Calculated properties

formula & symmetry & functional & remark & net magnetization [μB/atom] \\
\hline
LiSi$_2$BN$_4$ & I$\bar{4}$ & r2SCAN & - & 0.00 \\
CuCd3O4 & C2/m & r2SCAN+U & - & 0.00 \\
LiK$_3$Ge$_4$ & Pnma & r2SCAN & - & 0.00 \\
Cs2Mn4BeP4 & P-4m2 & r2SCAN+rVV10 & - & 0.00 \\
InFe$_3$O$_6$ & Cm & r2SCAN+U & - & 0.50 \\
TiZrO$_3$ & C2 & r2SCAN+U & - & 0.00 \\
TiSi$_2$N$_4$ & R$\bar{3}$m & r2SCAN & - & 0.00 \\
Os$_3$Zr$_3$HfSi$_2$ & P$\bar{6}$2m & r2SCAN & - & 0.00 \\
Ir2O3 & Pm & r2SCAN & - & 0.00 \\
Ru$_8$CrTi$_3$Zr$_{12}$O$_4$ & R$\bar{3}$m & r2SCAN & - & 0.00 \\
Al$_3$YN$_4$ & P3m1 & r2SCAN & - & 0.00 \\
Ti2NbAl2 & Immm & r2SCAN & the magnetic order is undecided & 0.00 \\
Zn$_2$Gd$_2$O$_5$ & Pca2$_1$ & r2SCAN & - & 0.00 \\
GaGe$_2$As & I$\bar{4}$2d & r2SCAN+rVV10 & - & 0.00 \\
LaTa5N4 & P21/m & r2SCAN & - & 0.00 \\
NbZrAg$_3$S$_5$ & P1 & r2SCAN+rVV10 & - & 0.00 \\
Al$_3$SrGe$_2$ & P$\bar{3}$m1 & r2SCAN & - & 0.00 \\
Ni2Sb2Se5 & P3m1 & r2SCAN+rVV10 & - & 0.00 \\
Nb$_2$Pd$_3$Ni$_3$Li$_4$O$_{16}$ & C2/m & r2SCAN+U & - & 0.00 \\
Rh$_2$MnO$_5$H & P6$_3$/mmc & r2SCAN & the magnetic order is undecided & 0.00 \\
TiRbTe$_2$ & R$\bar{3}$m & r2SCAN & the magnetic order is undecided & 0.25 \\
Ge$_3$MoN$_4$ & Pnc2 & r2SCAN & - & 0.00 \\
Ta$_3$O$_4$N & P$\bar{1}$ & r2SCAN & - & 0.00 \\
Ir$_6$Ge & P4/mmm & r2SCAN & - & 0.00 \\
Be$_2$O$_7$N$_2$ & Pa$\bar{3}$ & HSE06 & - & 0.00 \\
BeBPSO$_8$ & P2 & r2SCAN & - & 0.00 \\
AgMoPO$_4$F$_2$ & P2$_1$/m & r2SCAN+rVV10 & - & 0.00 \\
ZrScY$_2$O$_5$N & P1 & r2SCAN & - & 0.00 \\
Fe$_4$O$_7$ & C2/c & r2SCAN+U & - & 0.00 \\
GaGeBi$_2$ & P6$_3$/mmc & r2SCAN+rVV10 & - & 0.00 \\
IrOsRuRe & Amm2 & r2SCAN & - & 0.00 \\
Ag$_2$Cu$_2$O$_5$Se & P4/mbm & r2SCAN+rVV10 & - & 0.00 \\